Simulation summary

Formula  Space group  Case  Method  Remark  Result
Y3CTe  Cmcm  -  DFT-HSE06  -  DOS near E_F (about ±0.2 eV) 0.505 states/eV per atom
tetragonal Sr4Ca3(110) slab  I4/mmm  9.7 Å film  DFT-r2SCAN  -  DOS near E_F (about ±0.2 eV) 1.488 states/eV per atom
tetragonal YGeS(100) slab  I4/mmm  7.5 Å film  DFT-HSE06  -  DOS near E_F (about ±0.2 eV) 0.300 states/eV per atom
tetragonal La4CoBi2(100) slab  I4/mmm  7.4 Å film  DFT-r2SCAN  -  DOS near E_F (about ±0.2 eV) 0.905 states/eV per atom
hexagonal Ca6Pd2Ge  P-62m  -  DFT-r2SCAN  -  DOS near E_F (about ±0.2 eV) 0.594 states/eV per atom
orthorhombic Co3Si(100) slab  Cmcm  9.3 Å film  BLYP  -  DOS near E_F (about ±0.2 eV) 1.053 states/eV per atom; DOS spin polarization near E_F -49.58 %; largest atomic spin magnetic moment 1.484 μ_B
tetragonal Y4AgAl3(110) slab  P4/mmm  10.0 Å film  EV93  -  DOS near E_F (about ±0.2 eV) 0.704 states/eV per atom
Ru2Ni3Al5  Cmmm  (100) surface, 6.1 Å film  DFT-HSE06  -  DOS near E_F (about ±0.2 eV) 0.392 states/eV per atom
rhombohedral Ca2RhAl(11-20) slab  R3m  4.2 Å film  DFT-PBEsol  doubtful  DOS near E_F (about ±0.2 eV) 0.564 states/eV per atom
ScCuIn  P-62m  (10-10) surface, 6.3 Å film  DFT-r2SCAN  -  DOS near E_F (about ±0.2 eV) 0.828 states/eV per atom
cubic YB6(110) slab  Pm-3m  8.6 Å film  DFT-PBEsol  -  DOS near E_F (about ±0.2 eV) 0.260 states/eV per atom
orthorhombic SnGe2(001) slab  Imma  12.0 Å film, hydrogen-capped  DFT (LDA)  -  DOS near E_F (about ±0.2 eV) 0.039 states/eV per atom
LaRu2GeN  Cmcm  (100) surface, 3.9 Å film  r2SCAN+SOC  -  DOS near E_F (about ±0.2 eV) 0.574 states/eV per atom
tetragonal ScTa4Fe5(110) slab  P4/mmm  8.6 Å film  HISS  -  DOS near E_F (about ±0.2 eV) 0.371 states/eV per atom; DOS spin polarization near E_F 32.03 %; largest atomic spin magnetic moment 2.575 μ_B
hexagonal AuAg5(10-10) slab  P-62m  8.6 Å film  GAM  -  DOS near E_F (about ±0.2 eV) 0.358 states/eV per atom
tetragonal SrLaSi4  I-4m2  -  MS-PBEl  -  DOS near E_F (about ±0.2 eV) 0.299 states/eV per atom